DFT results

PBEsol+DMFT run on Sr2CuN2O8 in C2/m finished: max. long-lived d moment (PM state) = 0.837 μ_B, highest instantaneous on-site magnetic moment of the d electrons = 0.930 μ_B
PBEsol+DMFT run on Mn2Mo2Cr3Ru in Pmmm, orthorhombic finished: max. long-lived d moment (PM state) = 2.816 μ_B, highest instantaneous on-site magnetic moment of the d electrons = 3.188 μ_B
PBEsol+DMFT run on VAu5Ag2 in I4/mmm, tetragonal finished: max. long-lived d moment (PM state) = 3.135 μ_B, highest instantaneous on-site magnetic moment of the d electrons = 3.346 μ_B
PBEsol+DMFT run on BaLaRu2O6 in P4/mmm, on the lattice of BaLaFe2O6 finished: max. long-lived d moment (PM state) = 0.681 μ_B, highest instantaneous on-site magnetic moment of the d electrons = 1.548 μ_B, quasiparticle mass enhancement factor m*/mb = 1.771
PBEsol+DMFT run on Ni3Co3Ga2 in Pmmm finished: max. long-lived d moment (PM state) = 0.915 μ_B, highest instantaneous on-site magnetic moment of the d electrons = 1.609 μ_B, quasiparticle mass enhancement factor m*/mb = 2.262
PBEsol+DMFT run on Ba2NbO4 in I4/mmm, tetragonal finished: max. long-lived d moment (PM state) = 0.377 μ_B, highest instantaneous on-site magnetic moment of the d electrons = 1.484 μ_B, quasiparticle mass enhancement factor m*/mb = 1.399
PBEsol+DMFT run on Ru3Ag2Co7 in P3m1 finished: max. long-lived d moment (PM state) = 1.023 μ_B, highest instantaneous on-site magnetic moment of the d electrons = 1.687 μ_B, quasiparticle mass enhancement factor m*/mb = 2.266
PBEsol+DMFT run on FeB-type MnB in Pnma, orthorhombic, biaxial ε∥ = +1.5%, (010) plane finished: max. long-lived d moment (PM state) = 1.318 μ_B, highest instantaneous on-site magnetic moment of the d electrons = 2.291 μ_B, quasiparticle mass enhancement factor m*/mb = 3.040
PBEsol+DMFT run on Sm2MnIr2 in C2/m finished: max. long-lived d moment (PM state) = 3.411 μ_B, highest instantaneous on-site magnetic moment of the d electrons = 3.602 μ_B
PBEsol+DMFT run on Mn3Co5 in Pmm2, orthorhombic, biaxial ε∥ = +4.5%, (001) plane finished: max. long-lived d moment (PM state) = 1.238 μ_B, highest instantaneous on-site magnetic moment of the d electrons = 2.431 μ_B, quasiparticle mass enhancement factor m*/mb = 2.006
PBEsol+DMFT run on TiIn2AlO6 in R3, rhombohedral, biaxial ε∥ = -2%, (0001) plane finished: max. long-lived d moment (PM state) = 0.963 μ_B, highest instantaneous on-site magnetic moment of the d electrons = 1.335 μ_B
PBEsol+DMFT run on perovskite ScVO3, uniaxial strain ε = -0.5% along [010] finished: max. long-lived d moment (PM state) = 1.910 μ_B, highest instantaneous on-site magnetic moment of the d electrons = 2.137 μ_B